Computed values

When an O atom (neighbours Ga at 1.88 Å (which has 5 O), In at 2.09 Å (5 O), In at 2.23 Å (6 O)) in amorphous InGaZnO_x (In/Ga/Zn molar ratio 2/2/1) (pristine structure from quench run 1, 1 eV line broadening, absolute energy scale set by the measured peak of ZnO) is calculated with LAK with a full core hole on r²SCAN geometries (remark: not checked against measurements; a learned potential made the glass), the absolute height of the 1st of 2 peaks in the oxygen K-edge absorption spectrum is 0.91 Mb and the X-ray absorption cross-section σ at the 2nd of 2 O K-edge peaks is 0.81 Mb.
When an O atom (neighbours Zn at 1.95 Å (which has 4 O), Zn at 1.99 Å (5 O), Zn at 2.07 Å (4 O), In at 2.08 Å (5 O)) in am-InGaZnO4 (pristine structure from quench run 5, 1 eV line broadening, absolute energy scale set by the measured peak of ZnO) is calculated with LAK with a full core hole on r²SCAN geometries (remark: not checked against measurements; a learned potential made the glass), the absolute height of the 1st of 3 peaks in the oxygen K-edge absorption spectrum is 0.98 Mb, the X-ray absorption cross-section σ at the 2nd of 3 O K-edge peaks is 0.85 Mb and the O K-edge NEXAFS cross section at the 3rd of 3 maxima is 0.51 Mb.
When an O atom (neighbours Zn at 1.88 Å (which has 4 O), Zn at 2.02 Å (4 O), In at 2.06 Å (5 O), Zn at 2.25 Å (5 O)) in amorphous indium-zinc oxide (1:1 In:Zn) (pristine structure from quench run 4, 1 eV line broadening, absolute energy scale set by the measured peak of ZnO) is calculated with r²SCAN with half a core hole (remark: not checked against measurements; a learned potential made the glass), the absolute height of the 1st of 3 peaks in the oxygen K-edge absorption spectrum is 0.96 Mb, the X-ray absorption cross-section σ at the 2nd of 3 O K-edge peaks is 1.04 Mb and the O K-edge NEXAFS cross section at the 3rd of 3 maxima is 0.47 Mb.
When an O atom (neighbours Ga at 1.84 Å (which has 4 O), Zn at 2.00 Å (4 O), Zn at 2.03 Å (4 O), Zn at 2.04 Å (5 O)) in amorphous InGaZnO_x (In/Ga/Zn molar ratio 1/3/6) (pristine structure from quench run 1, 1 eV line broadening, absolute energy scale set by the measured peak of ZnO) is calculated with LAK with a full core hole on r²SCAN geometries (remark: not checked against measurements; a learned potential made the glass), the O K-edge peak absorption cross section (single peak) is 1.27 Mb.
When an O atom (neighbours Ga at 1.82 Å (which has 4 O), Ga at 1.96 Å (6 O), Zn at 1.97 Å (5 O)) in amorphous In-Ga-Zn oxide (In:Ga:Zn = 1:2:1) (defect-free, quenched sample 3, 1 eV broadening, energy scale calibrated to ZnO's measured peak) is calculated with r²SCAN with half a core hole (remark: not checked against measurements; a learned potential made the glass), the absolute height of the 1st of 3 peaks in the oxygen K-edge absorption spectrum is 1.07 Mb, the X-ray absorption cross-section σ at the 2nd of 3 O K-edge peaks is 1.12 Mb and the O K-edge NEXAFS cross section at the 3rd of 3 maxima is 0.75 Mb.
We ran r²SCAN with a full core hole on an O atom (neighbours Ga at 1.88 Å (which has 4 O), Ga at 1.91 Å (4 O), Zn at 2.00 Å (5 O), In at 2.30 Å (5 O)) in amorphous InGaZnO_x (In/Ga/Zn molar ratio 1/3/2) (pristine structure from quench run 3, 1 eV line broadening, absolute energy scale set by the measured peak of ZnO) (remark: not checked against measurements; a learned potential made the glass) and found that its absolute height of the 1st of 3 peaks in the oxygen K-edge absorption spectrum is 1.04 Mb, its X-ray absorption cross-section σ at the 2nd of 3 O K-edge peaks is 1.29 Mb and its O K-edge NEXAFS cross section at the 3rd of 3 maxima is 0.36 Mb.
We ran LAK with a full core hole on r²SCAN geometries on an O atom (neighbours Ga at 1.83 Å (which has 4 O), Ga at 1.86 Å (3 O), Zn at 1.93 Å (4 O); 2.71 Å from the defect) at an O vacancy (charge 0; the missing O was bonded to 3 In and 1 Ga; nearest metals Ga at 1.8 Å, In at 2.0 Å, In at 2.4 Å, In at 2.5 Å and Ga at 3.5 Å) in amorphous InGaZnO_x (In/Ga/Zn molar ratio 2/1/2) (broadened by 1 eV, energy scale aligned to the experimental peak of ZnO) (remark: not checked against measurements; a learned potential made the glass) and found that its absolute height of the 1st of 4 peaks in the oxygen K-edge absorption spectrum is 0.96 Mb, its X-ray absorption cross-section σ at the 2nd of 4 O K-edge peaks is 0.77 Mb, its O K-edge NEXAFS cross section at the 3rd of 4 maxima is 0.60 Mb and its O K-edge XAS peak cross-section (peak 4 of 4) is 0.50 Mb.
When an O atom (neighbours Ga at 1.91 Å (which has 4 O), Ga at 1.94 Å (4 O), Zn at 2.16 Å (4 O), In at 2.31 Å (5 O)) in amorphous InGaZnO_x (In/Ga/Zn molar ratio 2/1/1) (pristine structure from quench run 1, 1 eV line broadening, absolute energy scale set by the measured peak of ZnO) is calculated with LAK with a full core hole on r²SCAN geometries (remark: not checked against measurements; a learned potential made the glass), the absolute height of the 1st of 3 peaks in the oxygen K-edge absorption spectrum is 0.99 Mb, the X-ray absorption cross-section σ at the 2nd of 3 O K-edge peaks is 0.85 Mb and the O K-edge NEXAFS cross section at the 3rd of 3 maxima is 0.90 Mb.